DFT results

compound; case; method; remark; result
tetragonal polymorph of HfO2 (P42/nmc) with 6.25% of its cation sites taken by Ca and 12.5% by Ta; zero external stress, random alloy modelled by one Hf26Ta4Ca2O64 SQS; r2SCAN+rVV10; the tetragonal cell is distorted, and is tetragonal only on average; "Ta effective coordination number 5.5; mean bond distance of Ta to its bonded neighbours 1.976 Å; Hf effective coordination number 6.3; mean bond distance of Hf to its bonded neighbours 2.119 Å; Ca effective coordination number 7.5; mean bond distance of Ca to its bonded neighbours 2.350 Å"
antipolar o-Hf0.5Zr0.5O2 (Pbca) with 6.25% of cation sites occupied by Sr and 12.5% by Ta; zero external stress, random alloy modelled by one Hf13Zr13Ta4Sr2O64 SQS; r2SCAN+rVV10; -; "Ta effective coordination number 6.5; mean bond distance of Ta to its bonded neighbours 2.044 Å; Hf effective coordination number 6.8; mean bond distance of Hf to its bonded neighbours 2.135 Å; Zr effective coordination number 6.7; mean bond distance of Zr to its bonded neighbours 2.146 Å"